Computed values

Within r²SCAN, orthorhombic Ga5P2As3 (Imm2) is found to have a formation energy per atom of -0.48 eV per atom.
tetragonal ZnSnSb2 (I-42d) was studied in SCAN (remark: doubtful: it includes the strain energy of another functional's geometry), where its formation energy per atom equals -0.04 eV per atom.
Within GGA-PBEsol, Pb2Sn2TeSe3 (I4/mmm) is found to have a formation energy per atom of -0.42 eV per atom.
Within LDA, monoclinic CdMnCl4 (P2/m) (remark: doubtful: it includes the strain energy of another functional's geometry) is found to have a formation energy per atom of -1.10 eV per atom.